Computed values

- WTeMoO9 [#164], P-3m1-ordered, unlike-pair fraction 100%: optB86b-vdW (remark: doubtful: it includes the strain energy of another functional's geometry) formation energy per atom -1.7 eV atom⁻¹
- TiSi4C5 [#160]: GFN1-xTB (tight binding) calculated energy band gap 0.6 eV